First-principles data

| crystal | case | functional | remark | result |
|---|---|---|---|---|
| alpha-Al2O3 | zirconium–fluorine defect pair (Zr_Al–F_O), charge +1, spin 1/2, about C1 symmetry, nucleus: O with 3 Al at 1.83 to 1.99 Å and 1 Zr at 2.16 Å, 2.16 Å from the atom with the most spin | DD-PBE0 on HSE06 geometries | - | isotropic ¹⁷O HFCC -2.24 MHz; axial component of the ¹⁷O hyperfine tensor, (A∥ − A_iso)/2 -5.26 MHz; ¹⁷O quadrupole coupling constant 2.68 MHz; net spin within the atom's Voronoi cell 0.051 electrons |
| baddeleyite (ZrO2) | osmium dopant on a zirconium site, charge 0, spin 1, about C1 symmetry, nucleus: O with 3 Zr at 2.07 to 2.15 Å, 2.81 Å from the atom with the most spin | r2SCAN on HSE06 geometries | in a test radical the isotropic part was over 25% off the all-electron value | isotropic ¹⁷O HFCC -8.26 MHz; axial component of the ¹⁷O hyperfine tensor, (A∥ − A_iso)/2 -2.27 MHz |